Computed values

Q: What does LDA give for orthorhombic SbB$_{3}$N$_{4}$ in Imm2 (under 3 GPa)?
A: The average DOS within approximately ±0.2 eV of the Fermi level is 0.207 states/eV per atom.

Q: What does PBE give for monoclinic RuPdNi$_{2}$Si$_{4}$ in Pm (+2.25% strain along [010], no Poisson relaxation)?
A: The average DOS within approximately ±0.2 eV of the Fermi level is 0.285 states/eV per atom.

Task: estimate the PBEsol result for orthorhombic Ba$_{2}$SrZr$_{3}$O$_{9}$ in Cmmm.
Answer: volume 14.5 Å^3/atom

Q: What does PBEsol give for WMoB4 in R-3m?
A: The a is 2.999 Å, the unit-cell parameter c is 41.71 Å, the calculated density is 9.907 g/cm3, the mean nearest-neighbour (NN) spacing is 1.930 Å, the shortest W nearest-neighbour distance is 2.208 Å and the distance from W to its farthest first-shell neighbor is 2.372 Å.

Task: estimate the PW91 result for monoclinic CdZn$_{5}$S$_{3}$Se$_{3}$ in Cm (+1.5% isotropic strain within the (100) plane).
Answer: hole effective mass m$_{h}$* harmonically averaged over directions 0.372 mₑ

Q: What does PBE give for Ti6AlN7 in C2/m (on the lattice of Ga6AlN7)?
A: The mean nearest-neighbour (NN) spacing is 2.073 Å and the average distance from the Ti site to its 6 nearest neighbors is 2.132 Å.

Task: estimate the PBE result for Mg2ZnO3 in P-3m1 (-3.6% uniaxial strain along [0001]).
Answer: volume 9.6 Å^3/atom

Q: What does rev-vdW-DF2 give for beta-BiI in C2/m (+1% biaxial strain in the (100) plane, other dimensions held)?
A: The strain energy E$_{s}$ is 0.973 meV atom⁻¹ and the mean biaxial stress (tension positive) is 0.387 GPa.